DFT results

* clean Si(001)-2×1, with one P atom in the nearest like top site that isn't bonded to the site, reaction Si2H6(g) → Si2H5* + H* (dissociative adsorption) at the two atoms of one dimer (bare Si and bare Si), 2.36 nm² cell: r²SCAN+rVV10 length of the newly formed Si-Si bond in the product 2.34 Å, H-Si internuclear distance across the new bond in the optimized product structure 1.49 Å
* Si(100)-(2×1) with two H per dimer, one on each dimer atom, reaction Si-H* + SiMe3(NMe2) → Si-SiMe3* + HNMe2 (SiMe3(NMe2) = (dimethylamino)trimethylsilane), 1.18 nm² periodic slab model: r²SCAN+rVV10 length of the new Si-Si bond in the product 2.37 Å
* H-covered 4H-SiC(11-20), reaction SiH2(g) + H* → SiH3* (insertion in a surface bond) at a surface Si atom, 1.07 nm² simulation cell: r²SCAN+rVV10 length of the newly formed Si-Si bond in the product 2.36 Å, Si-H internuclear distance across the new bond in the optimized product structure 1.49 Å
* H-terminated Si0.5Ge0.5(100)-(2×1) with one H per dimer atom, reaction Si-H* + SiH2Cl2 → Si-SiH2Cl* + HCl (ligand exchange on a hydrogen-ended surface), 1.22 nm² simulation cell: r²SCAN+rVV10 (remark: one random arrangement of the alloy) length of the newly formed Si-Si bond in the product 2.33 Å
* clean Si(001)-(2×1) with one subsurface Ga atom just below the reaction site, reaction Si2H6(g) → Si2H5* + H* (dissociative adsorption) at the two atoms of one dimer (bare Si and bare Si), 2.36 nm² simulation cell: r²SCAN+rVV10 length of the newly formed Si-Si bond in the product 2.34 Å, H-Si internuclear distance across the new bond in the optimized product structure 1.49 Å